Simulation summary

We ran PBEsol on Ti3IrSi4 in Pm, no. 6 (-2% uniaxial strain along [001]) and found that its calculated band gap Eg is 0.00 eV.
When W2O3S3 in Cmm2, no. 35 (+0.5% uniaxial strain along [010]) is calculated with r²SCAN+D3(BJ) (remark: doubtful: so small a gap may close between the k-points), the calculated band gap Eg is 0.06 eV.
When Ta2NbN3 in P-6, no. 174 (+1% biaxial strain in the (10-10) plane) is calculated with revTPSS, the calculated band gap Eg is 0.00 eV.
We ran GLLB-SC on CdZnMo2O8 in P2 and found that its calculated band gap Eg is 3.91 eV.
When Li2CdSiO4 in C222_1, no. 20 (+1.5% uniaxial strain along [001], other dimensions held) is calculated with HSE06@PBE, the calculated band gap Eg is 4.39 eV.
When YSc2AlN4 in P2/m, no. 10 is calculated with r²SCAN0, the calculated band gap Eg is 2.38 eV.
When Tl2RbBiI6 in Fm-3m, no. 225 (on the lattice of Cs2RbBiI6) is calculated with PBE0, the calculated band gap Eg is 4.06 eV.
When cubic BaTiO3 in Pm-3m (started as Pm-3m) is calculated with HSE06, the calculated band gap Eg is 3.04 eV. Experimentally, it has a band gap of 3.41 eV (thermal gap from high-temperature equilibrium conductivity (above 600 C), conductivity minimum vs PO2).
We ran PBE0@PBE on orthorhombic ZnSiN2 in Pna2_1, no. 33 (+1% biaxial strain in the (001) plane) and found that its calculated band gap Eg is 5.41 eV.
We ran PBE on NaYBi in I4/mmm, no. 139 (-4.5% biaxial strain in the (001) plane, other dimensions held) and found that its calculated band gap Eg is 0.00 eV.
When LuGaO3 in C2/m, no. 12 is calculated with r2SCAN, the calculated band gap Eg is 3.44 eV.
We ran r2SCAN on Y4Sb2S3 in P-43m, no. 215 and found that its calculated band gap Eg is 0.21 eV.
When Sc2InN3 in P-3m1, no. 164 is calculated with SCAN, the calculated band gap Eg is 1.45 eV.
When Hf3NbO8 in I-42m, no. 121 is calculated with RPBE, the calculated band gap Eg is 0.00 eV.
We ran GW (G₀W₀@PBE) on AgTaO3 in Pm-3m (+1.5% biaxial strain in the (001) plane) and found that its calculated band gap Eg is 2.54 eV.
When Cs2AgInCl6 double perovskite in Fm-3m (at 1.5 GPa) is calculated with revPBE, the calculated band gap Eg is 1.13 eV.
We ran PBEsol on KYHf2O6 in P4/mmm (on the lattice of KLaHf2O6) and found that its calculated band gap Eg is 3.00 eV.
When LiCu3Si2 in P-3m1, no. 164 is calculated with WC, the calculated band gap Eg is 0.00 eV.
When Co3PtSi4 in R3, no. 146 (+3.6% shear strain between [0001] and [1-100]) is calculated with r2SCAN, the calculated band gap Eg is 0.00 eV.
When ReO2 in P42/mnm is calculated with PW91, the calculated band gap Eg is 0.00 eV.
When cubic ZrO2 in Fm-3m is calculated with PBEsol, the calculated band gap Eg is 3.24 eV. Experiment gives it a band gap of 5.8 eV (cubic fluorite, indirect).
When Zr2VW3 in Cmmm is calculated with LDA, the calculated band gap Eg is 0.00 eV.
We ran LDA on Zr2CN in R-3m, no. 166 (+1% biaxial strain in the (0001) plane) and found that its calculated band gap Eg is 0.00 eV.
When SnC in P6_3mc, no. 186 is calculated with r2SCAN, the calculated band gap Eg is 1.16 eV.